At the r2SCAN with HSE06 band edges level, a Cr3Si/diamond(100) Schottky junction (remark: this method failed its lab check) shows a Φ_Bn of 3.47 eV and a Φ_Bp of 1.82 eV.
According to r2SCAN+rVV10 with HSE06 band edges, the cubic ZnSe(110)/tetragonal AlGaAs2(100) [zincblende (110)] heterojunction, coincidence cell 3 (remark: this method missed its lab check) has a VBO (film − the substrate) of -0.78 eV and a CBO (film − the substrate) of -0.19 eV.
According to r2SCAN with hybrid band edges, amorphous Nb0.8Pr0.2O2.3 on GaN (remark: a learned potential made the glass; this method failed a lab check: barrier for electrons; 4f levels left out) has a conduction band offset (insulator minus the semiconductor) of 1.241 eV.
At the HSE06 + spin-orbit coupling level, InP/MgSe0.8125Te0.1875 on InP(110) (remark: this method failed a lab check: barrier for electrons) shows a CBO (second layer − the first layer) of 0.822 eV.